{"compound": "N vacancy near the interface of SiO2 on Si3N4 (model 2)", "system": "2.2 Å from interface 2 in a-Si₃N₄, coordinated by 3 Si", "method": "HISS", "remark": "one site in one model; a metastable level in HSE06; the same calculation in HSE06 missed its lab check", "thermodynamic transition level ε(+1/0) relative to the valence band maximum of amorphous Si₃N₄ [eV]": 3.66, "thermodynamic transition level ε(0/-1) relative to the valence band maximum of amorphous Si₃N₄ [eV]": 3.24}